a Si dangling bond (backed by two Si and one Ge) near the interface of SiO2 on Si0.5Ge0.5(001) strained to Si, 0.8 Å into the Si0.5Ge0.5 from interface 2 | HSE (remark: one site in one model; one charge is only metastable; this method failed its lab check on Si and SiC) | vertical CTL from q = +1 to q = 0 with respect to the Si0.5Ge0.5 VBM: -0.11 eV | structural relaxation energy after vertical charging, q = +1 to q = 0: 0.32 eV | configuration coordinate displacement ΔQ for the +1/0 transition: 3.3 amu^½ Å